a Si dangling bond (backed by two C and one N) with an added F near the nitrided SiO2/4H-SiC(11-20) interface (0.7 Å on the 4H-SiC side of interface 1) was studied in HSE06 (remark: one site in one model; shallow levels aren't counted; a lower structure may be missing), where its energetically favoured defect charge q throughout the energy gap of 4H-SiC equals 0.00 e.